PBEsol run on OH-terminated α-cristobalite SiO2(101) with 4.9 single Si-OH groups per nm², band of the Si-O stretch of OH bonded to Si (mixed with the motion of the slab's own bonds; the lower in wavenumber of 2 such; 2 modes per cell) at the reacting site after the step O-H* + SiMe3(NEt2) → O-SiMe2(NEt2)* + CH4, 1.6 nm² cell (remark: the product may have lower forms) finished: mean bond length ⟨r⟩ of the stretching bonds = 1.639 angstrom